Simulation summary

Formula, Space group, Case, Functional, Remark, Result, experimental value
ZrW₂MoN₄, P2/m, -2% biaxial strain in the (001) plane, GGA-PBEsol, -, "density of states within about 0.2 eV of the Fermi level 0.401 states/eV per atom; energy relative to the unstrained cell 19.76 meV/atom; mean in-plane stress, positive in tension -15.56 GPa", -
SrScCrO4, Pnma, -, PBE+U, -, volume 17 Å³/atom, -
CdSnO2, P4mm, -, LDA, -, formation energy -1.1 eV/atom, -
y-Y₂Si₂O₇, -, -, LDA, doubtful: it includes the strain energy of another functional's geometry, energy relative to the C2/m structure 5.92 meV/atom, -
Hg3S2Se, P3m1, -, PET-MAD-S 1.6 (machine-learned potential), -, formation energy -0.2 eV/atom, -
VO₂, Pnnm, on the lattice of MnO2, LDA, -, density of states within about 0.2 eV of the Fermi level 0.939 states/eV per atom; largest spin moment on one atom 0.001 μB, -
HfCl₄, P2/c, -0.75% biaxial strain in the (001) plane, PBE0@PBE, -, theoretical band gap 6.2 eV, -
La₂SSe₂, P6̄m2, -1% biaxial strain in the (10-10) plane, GGA-PBE, without LO-TO splitting, highest zone-center phonon 306 cm-1, -
wurtzite MgO, P63mc, -2.4% uniaxial strain along [1-100], PBE+D3(BJ), -, "energy relative to the unstrained cell 2.407 meV/atom; uniaxial stress, positive in tension -2.569 GPa", -
cubic spinel CuCr₂O₄, -, +0.75% biaxial strain in the (111) plane, GGA-PBE, doubtful, density of states within about 0.4 eV of the Fermi level 0.515 states/eV per atom; spin polarisation near the Fermi level 98.68 %, -
ordered TiTa₀.₅Nb₀.₅Si₄, Cm, -1% uniaxial strain along [001], optB88-vdW, -, density of states within about 0.4 eV of the Fermi level 0.388 states/eV per atom, -
hcp Ag, P6₃/mmc, started as hcp, SCAN, doubtful, mean Fermi velocity 13.63 10⁵ m/s, -
ordered Ta₀.₅Nb₀.₅N, P3m1, -, PET-OMAD-S (machine-learned potential), -, shear modulus (Hill average) 118.9 GPa; Young's modulus (Hill average) 314.9 GPa; elastic constant C11 423.8 GPa; elastic constant C12 165.2 GPa; elastic constant C13 282.1 GPa; elastic constant C33 418.2 GPa, -
Ga₃N₂P, P3m1, -, RPBE, -, theoretical band gap 0.0 eV, -
CaCo₄O₈, R3̄m, -, optB86b-vdW, -, largest spin moment on one atom 0.445 μB, -
ordered GaSe₀.₅S₀.₅, -, 2D sheet, HSE, -, theoretical band gap 3.2 eV, -
Ga4AsP3, P-43m, -, PBE+D3(BJ), -, volume 21 Å³/atom, -
ordered Sn₀.₅Si₀.₅Ge₂Pb, Amm2, -1.5% biaxial strain in the (010) plane, GGA-PBE, -, volume 29 Å³/atom, -
wurtzite AlSb, P63mc, +3% shear strain between [11-20] and [0001], GW (G₀W₀@PBE), -, theoretical band gap 1.4 eV, unstrained AlSb (F-43m): band gap = 1.6 eV (300 K)
GeSi₅C₆, P3m1, -, SevenNet-l3i5 (machine-learned potential), without LO-TO splitting, highest zone-center phonon 870 cm-1, -
Pb₆S₅Se, P3̄m1, -, r²SCAN, -, bulk modulus 57 GPa, -
Co₂HfSiGe, Pbcm, -, GGA-PBE, -, volume 14 Å³/atom, -
LaAgSTe, P21/c, -, GGA-PBE, -, hole mass (harmonic mean over directions) 0.334 m_e, -
Y₂ZrNi₄Si₆, I4/mmm, -, GGA-PBE, -, magnetic moment 0.0 μB/atom, -